DFT results

* Hf2RhIn (P4/mmm): DFT-r2SCAN size of the spin moment per hafnium atom with spin-orbit interaction included 0.18 Bohr magnetons
* Nb4VMo (P-3m1): DFT-r2SCAN magnetic moment per atom 0.18 Bohr magnetons per atom
* Mn5AuS8 (F-43m): DFT-r2SCAN D(E_F) 0.45 per eV per atom
* TiRh2Cu (P4/mmm): DFT-r2SCAN interband imaginary permittivity ε″ at 3 eV 23, interband imaginary permittivity ε″ at 5 eV 7.6
* Y2Rh3CuGa4 (P-4m2): DFT-r2SCAN average Bader volume of Y 15.5 Å^3, average Bader volume of Rh 22.1 Å^3, average Bader volume of Cu 15.1 Å^3, average Bader volume of Ga 15.5 Å^3
* Tl2CePuS4 (P2/m): DFT-HSE06 computed direct gap E_g^dir 2.63 eV
* Ba5AlIr2O11 (Pnma): DFT-r2SCAN V_zz at the Al nucleus -2.25 ×10²¹ V/m², η of the EFG at Al 0.55, size of the Al NMR quadrupolar coupling C_Q 7.97 MHz, highest-frequency Al NQR line 2.27 MHz
* Sc3GaAl2 (P4/mmm): DFT-r2SCAN (remark: metallic, and in good metals electrons carry most of the heat) bulk-to-shear modulus ratio 1.93, longitudinal wave speed c_L 6.06 km s⁻¹, speed of sound (transverse waves) 3.35 km s⁻¹, average acoustic velocity 3.74 km s⁻¹, Debye temperature 417 K, lower limit of lattice thermal conductivity 1.0 W/(m·K)
* Pb2HgI4 (R-3m): r2SCAN+rVV10 CBM effective mass 0.36 m₀
* CsGdSeS (P63mc): r2SCAN+rVV10 Cs 5p electron count per atom (filled states) 6.0, normalized first moment of the occupied Cs 5p projected density of states about the VBM -8.09 eV, Gd 5d electron count per atom (filled states) 1.8, Gd 4f electron count per atom (filled states) 7.1, normalized first moment of the occupied Gd 4f projected density of states about the VBM -4.06 eV, Se 4p electron count per atom (filled states) 4.9
* Cu2MnGeSe4 (Pmn21): r2SCAN shifted to the HSE06 gap index of refraction for a-polarized light (589 nm) 2.94, index of refraction along b at a wavelength of 589 nm 3.21, refractive index n_c at 589 nm 3.37
* La6Al2CO (Fm-3m): DFT-r2SCAN interband imaginary permittivity ε″ at 0.5 eV 3.4, interband imaginary permittivity ε″ at 0.75 eV 19, interband imaginary permittivity ε″ at 1 eV 21, interband imaginary permittivity ε″ at 1.25 eV 28, interband imaginary permittivity ε″ at 1.5 eV 36, interband imaginary permittivity ε″ at 2 eV 17
* K6NiCl8 (Fm-3m): DFT-HSE06 computed direct gap E_g^dir 5.05 eV
* CsCmTe2 (R-3m): r2SCAN+rVV10 largest magnetic moment from the spin density integrated over an atomic sphere 6.85 Bohr magnetons
* BaIn2Al (Cmcm): DFT-r2SCAN V_zz at the Ba nucleus 4.74 ×10²¹ V/m², η of the EFG at Ba 0.12, size of the Ba NMR quadrupolar coupling C_Q 27.1 MHz, highest-frequency Ba NQR line 13.6 MHz, V_zz at the In nucleus 5.79 ×10²¹ V/m², η of the EFG at In 0.01
* YIrAl (Pbcm): DFT-r2SCAN minimum Ir–Al interatomic distance 2.53 Å, minimum Y–Ir interatomic distance 2.87 Å
* AgScSnS3 (Pnma): DFT-r2SCAN volume 22.5 Å³/atom
* Sm2GeB2O8 (Pbcn): DFT-r2SCAN B 2p electron count per atom (filled states) 1.0, normalized first moment of the occupied B 2p projected density of states about the VBM -5.01 eV, O 2p electron count per atom (filled states) 4.9, normalized first moment of the occupied O 2p projected density of states about the VBM -2.39 eV
* La4Pd12In (Im-3m): DFT-r2SCAN λ_dip (reflectance) 740 nm, reflectance at the dip 44 %
* LaPd3Ge (Cmcm): DFT-r2SCAN stiffness matrix element C44 32.2 GPa, stiffness matrix element C55 26.1 GPa, stiffness matrix element C66 36.1 GPa
* Mn3Co3Ga2 (Pmmm): DFT-r2SCAN minimum Mn–Co interatomic distance 2.52 Å, minimum Co–Ga interatomic distance 2.55 Å
* DyAgSi (P-62m): DFT-r2SCAN real part of the relative permittivity at 633 nm 8.4, imaginary part of the dielectric function at 633 nm 17
* ordered Ta0.75Nb0.25S2 (R-3m): r2SCAN+rVV10 PDOS(E_F) of tantalum 5d orbitals per eV per atom of Ta 0.97, PDOS(E_F) of niobium 4d orbitals per eV per atom of Nb 1.30, PDOS(E_F) of sulfur 3p orbitals per eV per atom of S 0.19
* CrSnO4 (I-4m2): r2SCAN+U interband imaginary permittivity ε″ at 0.5 eV 7.6, interband imaginary permittivity ε″ at 0.75 eV 13, interband imaginary permittivity ε″ at 1 eV 4.1, interband imaginary permittivity ε″ at 1.25 eV 4.4, interband imaginary permittivity ε″ at 1.5 eV 5.0, interband imaginary permittivity ε″ at 2 eV 0.91
* La3Au2In4 (C2/m): DFT-r2SCAN interband imaginary permittivity ε″ at 3 eV 12, interband imaginary permittivity ε″ at 5 eV 7.8
* orthorhombic GeS2 (Fdd2): r2SCAN + spin-orbit coupling r2SCAN+SOC band gap 2.74 eV [observed: GeS2 (amorphous): optical gap 3.07 eV]
* SrCaMgSbAs (Cmc21): r2SCAN+rVV10 volume 29.4 Å³/atom
* Sc2WFe5B2 (P4/mbm): DFT-r2SCAN volume 12.2 Å³/atom
* Na2SnSe3 (P21/c): r2SCAN+rVV10 bulk-to-shear modulus ratio 2.01, longitudinal wave speed c_L 2.72 km s⁻¹, speed of sound (transverse waves) 1.49 km s⁻¹, average acoustic velocity 1.66 km s⁻¹, Debye temperature 164 K, lower limit of lattice thermal conductivity 0.35 W/(m·K)
* Ca5Si2O8(CO3) (P21/c): DFT-r2SCAN stiffness matrix element C11 174 GPa, stiffness matrix element C12 35.9 GPa, stiffness matrix element C13 61.9 GPa, stiffness matrix element C22 145 GPa, stiffness matrix element C23 41.5 GPa, stiffness matrix element C33 168 GPa
* Ca2Pd2Cu4P5 (I4/mmm): DFT-r2SCAN formation energy from the elements -0.64 eV/atom
* Rb2NaGaSb2 (Ibam): r2SCAN+rVV10 effective electron mass in the c direction 0.74 m₀, effective electron mass in the a direction 0.96 m₀, electron m* (∥ b) 1.7 m₀